First-principles data

surface-hydroxylated m-ZrO2(-111) (4.5 OH_br/nm²), surface Zr atom (bonded to 6 O, and to O of the adsorbate; 1.5 Å below the adsorbate-free surface's top heavy atom; one of 2 alike) beside intact adsorbed RuO4, coverage 0.75 per nm²
functional: HSE06 ΔSCF on r2SCAN+rVV10 geometries
remark: its lab check passed, but had no case like this; a bond of the surface opens; less sure for a transition metal in a compound
Zr 3d5/2 BE shift from the substrate signal: -0.02 eV